DFT results

* ScAlSi [P-62m]: GGA-PBEsol bulk modulus 102 GPa